First-principles data

Electrons in LiMgAs [F-43m] was studied in r2SCAN + spin-orbit coupling, where its Seebeck coefficient S at T = 300 K and doping concentration 1e+18 cm⁻³ equals -442 μV/K, its Seebeck coefficient S at T = 300 K and doping concentration 1e+19 cm⁻³ equals -249 μV/K, its Seebeck coefficient S at T = 300 K and doping concentration 1e+20 cm⁻³ equals -89 μV/K and its Seebeck coefficient S at T = 300 K and doping concentration 1e+21 cm⁻³ equals -22 μV/K. Within HSE06 + spin-orbit coupling, p-type conduction in rubidium calcium tantalate [P4/mmm, no. 123] is found to have a Seebeck coefficient S at T = 300 K and doping concentration 1e+18 cm⁻³ of 753 μV/K, a Seebeck coefficient S at T = 300 K and doping concentration 1e+19 cm⁻³ of 554 μV/K, a Seebeck coefficient S at T = 300 K and doping concentration 1e+20 cm⁻³ of 355 μV/K and a Seebeck coefficient S at T = 300 K and doping concentration 1e+21 cm⁻³ of 152 μV/K. Electrons in Bi6SeO12 [R-3] was studied in HSE06 + spin-orbit coupling, where its Seebeck coefficient S at T = 300 K and doping concentration 1e+18 cm⁻³ equals -599 μV/K, its Seebeck coefficient S at T = 300 K and doping concentration 1e+19 cm⁻³ equals -400 μV/K, its Seebeck coefficient S at T = 300 K and doping concentration 1e+20 cm⁻³ equals -202 μV/K and its Seebeck coefficient S at T = 300 K and doping concentration 1e+21 cm⁻³ equals -41 μV/K. Within HSE06 + spin-orbit coupling, conduction electrons in PdLa4O7 [C2/m, no. 12] is found to have a Seebeck coefficient S at T = 300 K and doping concentration 1e+18 cm⁻³ of -545 μV/K, a Seebeck coefficient S at T = 300 K and doping concentration 1e+19 cm⁻³ of -348 μV/K, a Seebeck coefficient S at T = 300 K and doping concentration 1e+20 cm⁻³ of -161 μV/K and a Seebeck coefficient S at T = 300 K and doping concentration 1e+21 cm⁻³ of -36 μV/K.